Calculated properties

r²SCAN run on In2O3 [P3121], ε_biax = +0.5% in the (11-20) plane finished: ΔE vs. the undeformed cell = 0.389 meV/atom, mean in-plane normal stress in the tension-positive convention = 1.290 GPa
LDA run on ordered In0.5Ga0.5Se [R3m], ε_biax = -1.6% in the (0001) plane finished: ΔE vs. the undeformed cell = 4.251 meV/atom, mean in-plane normal stress in the tension-positive convention = -1.704 GPa
GGA-PBEsol run on rhombohedral NaNbO3 [R3c], ε_biax = +0.8% in the (0001) plane finished: ΔE vs. the undeformed cell = 0.940 meV/atom, mean in-plane normal stress in the tension-positive convention = 1.847 GPa
PET-MAD-S 1.6 (machine-learned potential) run on Pb2CdSeTe2 [I4mm], +3% (001) biaxial strain, out-of-plane dimension fixed finished: ΔE vs. the undeformed cell = 17.01 meV/atom, mean in-plane normal stress in the tension-positive convention = 2.677 GPa
PET-OMAD-S (machine-learned potential) run on TaNbO5 [Pm], ε_biax = +1.6% in the (001) plane finished: ΔE vs. the undeformed cell = 9.493 meV/atom, mean in-plane normal stress in the tension-positive convention = 6.833 GPa
GGA-PBEsol run on ordered ZnSe0.5Te0.5 [R3m], ε_biax = -1% in the (0001) plane finished: ΔE vs. the undeformed cell = 2.159 meV/atom, mean in-plane normal stress in the tension-positive convention = -1.183 GPa
MACE-MPA-0+D3(BJ) (machine-learned potential) run on CaPbZrTiO6 [Pm], ε_biax = +3% in the (010) plane finished: ΔE vs. the undeformed cell = 8.933 meV/atom, mean in-plane normal stress in the tension-positive convention = 3.220 GPa
rev-vdW-DF2 run on AsCl3 [P212121], -1% strain applied along the [001] axis finished: ΔE vs. the undeformed cell = 0.161 meV/atom, uniaxial normal stress (compression negative) = -0.164 GPa
PET-OMAD-S (machine-learned potential) run on Ga2BAl3N6 [P31m], ε_biax = -1% in the (0001) plane finished: ΔE vs. the undeformed cell = 3.102 meV/atom, mean in-plane normal stress in the tension-positive convention = -5.156 GPa
GGA-PBEsol run on Y2Sc5N7 [R-3m], ε_biax = -2.25% in the (0001) plane finished: ΔE vs. the undeformed cell = 18.07 meV/atom, mean in-plane normal stress in the tension-positive convention = -10.81 GPa
PBE+D3 run on rock-salt SrS [Fm-3m], +3.6% (110) biaxial strain, out-of-plane dimension fixed finished: ΔE vs. the undeformed cell = 24.21 meV/atom, mean in-plane normal stress in the tension-positive convention = 3.604 GPa
SevenNet-l3i5 (machine-learned potential) run on WMoS4, sheet, +0.5% biaxial strain in its plane finished: ΔE vs. the undeformed cell = 0.752 meV/atom, mean in-plane 2D stress (positive = tensile) = 0.812 N/m
PET-OMat-S (machine-learned potential) run on Mn2Fe2PdNi3 [P4mm], -0.75% strain applied along the [001] axis finished: ΔE vs. the undeformed cell = 0.165 meV/atom, uniaxial normal stress (compression negative) = -0.592 GPa
GGA-PBEsol run on ordered Sc0.25In0.25Al0.5N [P3m1], ε_biax = -2% in the (10-10) plane finished: ΔE vs. the undeformed cell = 8.885 meV/atom, mean in-plane normal stress in the tension-positive convention = -5.645 GPa
CHGNet 0.3.0 (machine-learned potential) run on CdInTeSe [P4/mmm], +3% strain applied along the [110] axis finished: ΔE vs. the undeformed cell = -1.631 meV/atom, uniaxial normal stress (compression negative) = -0.348 GPa
GGA-PBE run on ordered K0.5Na0.5HS [Pm], ε_biax = -1% in the (001) plane finished: ΔE vs. the undeformed cell = 0.234 meV/atom, mean in-plane normal stress in the tension-positive convention = -0.181 GPa